Calculated properties

- Pd3Mg2Si2 (R3m): r2SCAN meta-GGA reflectance at a wavelength of 450 nm 21 %, reflectance at a wavelength of 550 nm 65 %, reflectance at a wavelength of 633 nm 72 %, reflectance at a wavelength of 650 nm 72 %
- Ga2Au5YCa (P4/mmm): r2SCAN meta-GGA volume per atom 19.7 Å³ per atom
- VFeRbSe3 (P21/m): r2SCAN meta-GGA average Bader volume of Rb 27.7 Å³, average Bader volume of Fe 12.7 Å³, average Bader volume of V 10.8 Å³, average Bader volume of Se 31.8 Å³
- Zn8Rh4Ca (I4/mmm): r2SCAN meta-GGA real part of the dielectric constant at a wavelength of 633 nm -3.4, imaginary relative permittivity (2nk) at 633 nm 10
- Sc5AuSe4 (I4/m): r2SCAN meta-GGA volume per atom 20.7 Å³ per atom
- Al3Au4CuCa2 (P-4m2): r2SCAN meta-GGA volume-normalized absorption cross section of a small nanosphere in water (400–700 nm) 26 μm²/μm³, volume-normalized absorption cross section of a small nanosphere in water (700–1350 nm) 3.5 μm²/μm³
- Zn4AuTi (P6/mmm): r2SCAN meta-GGA unscreened free-carrier plasma energy ħω_p 3.74 eV, first (lowest) plasmon energy 13.87 eV, opaque-surface solar absorptance α_sol 44 %, luminous transmittance of a 10 nm thick film 32 %, mean ε2 over 800–2500 nm (interband only, no Drude term) 34
- Al2BiTe4 (P4/nnc): HSE06 hybrid DFT calculated energy gap 2.13 eV
- Ba3NI3 (C2/m): r2SCAN+rVV10 nitrogen electric field gradient (Vzz) 1.50 ×10²¹ V/m², N-site field-gradient asymmetry parameter 0.18, abs(CQ) for N 0.741 MHz, highest pure quadrupole resonance frequency of nitrogen 0.588 MHz
- SnRhCa2Ge (C2/m): r2SCAN meta-GGA avg. Bader charge (Ca) 1.36 e, avg. Bader charge (Rh) -0.99 e, avg. Bader charge (Sn) -1.31 e, avg. Bader charge (Ge) -0.43 e
- V2CoAg2S6 (C2/m): r2SCAN meta-GGA average Bader volume of Ag 25.5 Å³, average Bader volume of Co 9.2 Å³, average Bader volume of V 9.1 Å³, average Bader volume of S 22.4 Å³
- NpRb2O4 (I4/mmm): r2SCAN+U max. atomic-sphere spin moment ms 0.96 μB
- NbCoBaO5 (C2/c): r2SCAN+U effective mass of holes at 7° to the bc-plane normal 2.1 m_0, hole mass 7° off the c-axis 12 m_0, hole effective mass along the b axis 14 m_0
- In3AuYb3Ge2 (P-62m): r2SCAN meta-GGA indium electric field gradient (Vzz) -9.09 ×10²¹ V/m², In-site field-gradient asymmetry parameter 0.12, abs(CQ) for In 170 MHz, highest pure quadrupole resonance frequency of indium 28.3 MHz, germanium electric field gradient (Vzz) -12.6 ×10²¹ V/m², Ge-site field-gradient asymmetry parameter 0.00
- NpB4 (P4/mbm): r2SCAN meta-GGA Np 6d contribution to N(EF) in states per eV per Np atom 0.18, Np 5f contribution to N(EF) in states per eV per Np atom 0.58, B 2p contribution to N(EF) in states per eV per B atom 0.062
- Pt5Ca (P6/mmm): r2SCAN meta-GGA Fermi-level density of states 0.52 per eV per atom
- CsRbAg2I4 (I222): r2SCAN+rVV10 abs(CQ) for I 583 MHz, highest pure quadrupole resonance frequency of iodine 174 MHz
- Ir3FeCr2 (Cmmm): r2SCAN meta-GGA formation energy -0.25 eV/atom
- Sc2NbPd9 (P4/mmm): r2SCAN meta-GGA CIELAB lightness 81, CIELAB a* 3, CIELAB yellow-blue coordinate b* -3, colour coordinate C* (CIELAB) 4
- Pd6La2Si (Immm): r2SCAN meta-GGA average Bader volume of La 19.8 Å³, average Bader volume of Pd 19.7 Å³, average Bader volume of Si 11.6 Å³
- GaIr2 (C2/m): r2SCAN meta-GGA bulk modulus B 279 GPa
- Fr2TlYI6 (Fm-3m): r2SCAN+rVV10 avg. Bader charge (Fr) 0.88 e, avg. Bader charge (Tl) 0.59 e, avg. Bader charge (Y) 1.96 e, avg. Bader charge (I) -0.72 e
- Sn6SbTe3S2 (C2/m): r2SCAN+rVV10 formation energy -0.25 eV/atom
- MoF5 (Pbcm): r2SCAN+U+rVV10 Mo–F nearest-neighbor distance 1.81 Å
- Sr2CuAu3As4 (P-4m2): r2SCAN meta-GGA mean ε2 over 800–2500 nm (interband only, no Drude term) 16
- C12H36Cl3CrO6S6 (R-3): HSE06 hybrid DFT calculated min. direct gap 4.78 eV
- KCuZrF7 (Cmcm): HSE06 hybrid DFT largest sphere-integrated Cu moment magnitude 0.82 μB
- CeAuPb (P63/mmc): r2SCAN meta-GGA volume per atom 26.7 Å³ per atom
- YCaAsSe (R3m): r2SCAN+rVV10 bandgap pressure coefficient αP -49.9 meV/GPa, calculated derivative of the band gap with respect to ln V 3.19 eV, calculated logarithmic volume derivative of the minimum direct bandgap 2.40 eV, bulk modulus −V(∂P/∂V) 64.0 GPa
- Pt2IrMo (Pmm2): r2SCAN meta-GGA real part of the dielectric constant at a wavelength of 633 nm -3.1, imaginary relative permittivity (2nk) at 633 nm 47
- Ga6Cu3Y2 (P-62m): r2SCAN meta-GGA (remark: metallic, and in good metals electrons carry most of the heat) bulk-to-shear modulus ratio 2.67, vl 4.57 km/s, sound velocity vT (shear mode) 2.28 km/s, average sound velocity 2.56 km/s, Debye temperature θD 293 K, theoretical minimum κL 0.75 W/(m K)
- SnCo2La2 (C2/c): r2SCAN meta-GGA Sn 5s orbital occupancy per atom 1.4, Sn 5s-band center vs. EF (occupied states) -7.52 eV, Sn 5p orbital occupancy per atom 3.0, Sn 5p-band center vs. EF (occupied states) -2.25 eV